ZrRhAl (space group P-62m)
functional: DFT-PBEsol
enthalpy of formation: -0.86 eV per atom

rhombohedral Sb3AsS3 (space group R-3m, #166)
functional: r2SCAN+D3(BJ)
remark: doubtful: the reference from which the result counts may be unsound
enthalpy of formation: -0.21 eV per atom

triclinic ordered TaInOBr0.5Cl3.5 (space group P1, #1)
functional: r2SCAN+rVV10
enthalpy of formation: -1.76 eV per atom

tetragonal Ru2MoNiAl4 (space group P4mm, #99)
functional: DFT-PBEsol
enthalpy of formation: -0.50 eV per atom

TiNiB (space group P-3m1)
functional: DFT (r2SCAN)
enthalpy of formation: -0.46 eV per atom

monoclinic AuBr3 (space group P2_1/c, #14)
functional: PBEsol+D3
remark: doubtful: it includes the strain energy of another functional's geometry
enthalpy of formation: -0.32 eV per atom
experiment: formation enthalpy = -54.4 kJ/mol (298 K)

Ac2HfN2O2 (space group I4/mmm)
functional: DFT-PBEsol
enthalpy of formation: -2.47 eV per atom

Nb2Co5NiAl4 (space group I4/mmm)
functional: r2SCAN+rVV10
enthalpy of formation: -0.39 eV per atom

tetragonal LuCuSn2 (space group P4/nmm, #129)
functional: hybrid DFT (HSE06)
remark: doubtful: it includes the strain energy of another functional's geometry
enthalpy of formation: -0.44 eV per atom

Au2CdSiS3Se (space group Cm)
functional: PBEsol+D3(BJ)
remark: doubtful: it includes the strain energy of another functional's geometry
enthalpy of formation: -0.28 eV per atom

BeCdHg4Zn2Te8 (space group Cm)
functional: SG4
remark: doubtful: it includes the strain energy of another functional's geometry
enthalpy of formation: -0.18 eV per atom

monoclinic Ti2Nb2C3 (space group C2/m, #12)
functional: RPA@r2SCAN
enthalpy of formation: -0.78 eV per atom

cubic TaCu3 (space group Fm-3m, #225)
functional: DFT (r2SCAN)
enthalpy of formation: 0.11 eV per atom

orthorhombic Mn2CoNi (space group Cmmm, #65)
functional: OFR2
remark: doubtful: it includes the strain energy of another functional's geometry
enthalpy of formation: 0.04 eV per atom

tetragonal ScTiFe2 (space group P4/mmm, #123)
functional: optB86b-vdW
remark: doubtful: it includes the strain energy of another functional's geometry
enthalpy of formation: -0.31 eV per atom

KHfS2 (space group R-3m)
functional: DFT (r2SCAN)
enthalpy of formation: -1.70 eV per atom